At the r2SCAN+U level, F6Tl2V (#12) shows an average Bader volume per Tl atom of 26.6 Å^3, an average Bader volume per V atom of 6.5 Å^3 and an average Bader volume per F atom of 13.9 Å^3.
According to r2SCAN, La2ScAu3Ga4 (P-4m2) has a gold 5d occupation number per atom of 9.5, a mean energy of the filled gold 5d states measured from the Fermi level of -5.12 eV, a gallium 4s occupation number per atom of 1.2, a mean energy of the filled gallium 4s states measured from the Fermi level of -6.30 eV, a gallium 4p occupation number per atom of 2.4 and a mean energy of the filled gallium 4p states measured from the Fermi level of -2.52 eV.
According to r2SCAN+U, SrZnFe(PO4)2 (P-1) has a total magnetic moment per atom of 0.0 μ_B/atom.
At the r2SCAN+rVV10 level, CeBr2Cl2 (P2/c) shows an electron density-of-states effective mass of 43 m_0, a N_c at 300 K of 7.1e+21 cm^-3, a spacing of the two lowest CBs of 0.00 eV, a hole effective mass m_p* of 4.4 m_0, a m_dh* of 7.8 m_0 and a hole effective density of states (Nv) at 300 K of 5.5e+20 cm^-3.